- HoCuZn$_{2}$O$_{4}$ (space group P-3m1): HSE06 atomic volume 13.4 Å3/atom
- Co$_{2}$ZnGa$_{4}$Ge (space group Cmm2): r2SCAN+rVV10 atomic volume 15.0 Å3/atom
- SrMgSbCl (space group P6$_{3}$mc): HSE06 calculated smallest valence-to-conduction band separation at the same k-point 2.66 eV
- LuNb$_{3}$O$_{6}$ (space group P6$_{3}$/mcm), helium interstitial defect (He$_{i}$): r2SCAN (remark: in a cell of 20 atoms) binding energy E$_{b}$ of one inserted He atom -0.52 eV, lattice volume expansion due to a single helium interstitial 2.3 Å3